Calculated properties

formula  symmetry  system  method  remark  result
TiCr2Ag2Se6(10-10) surface  P-31m  thickness t = 16.3 Å  hybrid DFT (HSE06)  -  E_vac − E_CBM 4.81 eV
Hf9Re4O3  P63/mmc  neutral Hf-on-Re antisite (next to 6 Hf and 6 Re), 32-atom cell  DFT (r2SCAN)  -  density of states N(E) averaged over approximately EF ± 0.4 eV 0.544 states/eV per atom
VTaGe  P4/nmm  -  WC  -  density of states N(E) averaged over approximately EF ± 0.4 eV 0.589 states/eV per atom
gamma-TeO2(100) surface  -  thickness t = 4.3 Å  hybrid DFT (HSE06)  -  ionization energy 6.86 eV
Ni6Sc5Mg  Immm  -  DFT (PBEsol)  -  E_f -0.45 eV atom⁻¹
GaZr3O  Cmcm  -  HSEsol+SOC  -  density of states N(E) averaged over approximately EF ± 0.4 eV 0.413 states/eV per atom
Be2MgS3(010) surface  Cc  thickness t = 5.5 Å  HLE17  -  E_vac − E_CBM 3.26 eV
ordered Cd1.5Zn0.5SnO4  Pm  neutral Zn-on-Sn antisite defect (Zn_Sn) (site 2 of 2), supercell size: 28 atoms, reference: pure elements  DFT (r2SCAN)  -  defect formation enthalpy ΔHf 4.58 eV
HgCu2SiSSe3(010) surface  Cm  thickness t = 8.0 Å  HISS  -  calculated smallest direct gap 2.426 eV
NiNb(101) surface  P4/mmm  thickness t = 13.2 Å  r2SCAN+rVV10  -  work function 4.75 eV
Sn4AuNi  P2_1/c  -  r2SCAN+rVV10  -  volume per atom 22.8 Å^3/atom
Al5ZnSc6  Cmmm  -  DFT (r2SCAN)  -  density of states N(E) averaged over approximately EF ± 0.4 eV 0.462 states/eV per atom
InKCs2Cl6  Fm-3m  -  hybrid DFT (HSE06)  -  volume per atom 33.9 Å^3/atom
ordered Mg0.4Cd0.6S0.2Se0.8  Cm  neutral Se-site vacancy (V_Se) (site 2 of 4), supercell size: 30 atoms, reference: pure elements  DFT (LDA)  doubtful: it includes the strain energy of another functional's geometry  defect formation enthalpy ΔHf 3.07 eV
ScLa3As4Te4  Pm  -  WC  doubtful: the gap is so narrow that the bands may be crossed or inverted  calculated electronic band gap 0.05 eV
InLaMgSr(110) surface  P4mm  thickness t = 5.6 Å  DFT (PBEsol)  -  density of states N(E) averaged over approximately EF ± 0.2 eV 1.360 states/eV per atom
Pd3Co5  I4/mmm  Ni on the Co site (Ni_Co) (next to 8 Co and 4 Pd), 5% Ni substitution  DFT (r2SCAN)  -  density of states N(E) averaged over approximately EF ± 0.4 eV 0.856 states/eV per atom; spin polarisation of the electronic states near the Fermi level -69.45 %; largest atomic spin magnetic moment 2.113 Bohr magnetons
ZrMnRh2  P4/mmm  neutral Zr vacancy, 32-atom cell, from the pure elements  MACE-MPA-0 (machine-learned potential)  not the ground state  defect formation enthalpy ΔHf 3.26 eV
Si5C3  P3m1  -  MACE-MPA-0 (machine-learned potential)  -  E_f 0.07 eV atom⁻¹
Ir4SbAs3S4  R3  -  PBE0  doubtful: it includes the strain energy of another functional's geometry  IrSbS–IrAsS mixing energy (P213 endmembers as reference) 27.51 meV/atom
Ir2Cr  P-62m  neutral Ir-on-Cr antisite defect (Ir_Cr) (site 2 of 2), 27-atom supercell  DFT (r2SCAN)  -  density of states N(E) averaged over approximately EF ± 0.4 eV 0.894 states/eV per atom
ordered W0.75Mo0.25S1.25Te0.75  P1  Sb on the S site (Sb_S) (site 4 of 5), site fraction 1/10  r2SCAN+D3(BJ)  -  ΔE_sub 2.48 eV
La2Cu2Ga  C2/m  -  DFT (r2SCAN)  -  density of states N(E) averaged over approximately EF ± 0.4 eV 0.805 states/eV per atom
Al2Ga3InP6  C222  neutral Al-on-Ga antisite defect (Al_Ga) (site 1 of 2), supercell size: 24 atoms, reference: pure elements  hybrid DFT (HSE06)  doubtful: it includes the strain energy of another functional's geometry  defect formation enthalpy ΔHf -0.47 eV
Zn7S5Te2  Cm  neutral Zn-site vacancy (V_Zn) (site 3 of 7), supercell size: 28 atoms, reference: pure elements  optB88-vdW  doubtful: it includes the strain energy of another functional's geometry  defect formation enthalpy ΔHf 2.76 eV
PdPtMg3  -  (001) thin film, approximately 9 Å in thickness, {110}-oriented in the parent tetragonal frame, zinc in place of the outermost magnesium  DFT (r2SCAN)  -  density of states N(E) averaged over approximately EF ± 0.2 eV 0.380 states/eV per atom
ordered NpOI0.5Br0.5  Imma  -  rev-vdW-DF2  -  largest atomic spin magnetic moment 3.896 Bohr magnetons
SnCuPd2  P4/mmm  neutral Cu-site vacancy (V_Cu), 32-atom supercell  DFT (r2SCAN)  -  density of states N(E) averaged over approximately EF ± 0.4 eV 0.451 states/eV per atom
ordered W0.25Mo0.75S0.5Se1.5  Pm  neutral S-site vacancy (V_S) (next to 1 Mo and 2 W), supercell size: 24 atoms, reference: pure elements  hybrid DFT (HSE06)  doubtful: it includes the strain energy of another functional's geometry  defect formation enthalpy ΔHf 3.57 eV
MoIr  P4/mmm  (110) surface, 9.7 Å film  HISS+SOC  -  work function 4.68 eV
HgCsBrI2(010) surface  P2_1/m  thickness t = 10.1 Å  HISS  -  calculated electronic band gap 3.65 eV
MgVO2  C2/m  neutral Li interstitial, 32-atom cell  r2SCAN+D3(BJ)-ATM  doubtful  net spin magnetisation per cell 0.366 Bohr magnetons; largest atomic spin magnetic moment 2.208 Bohr magnetons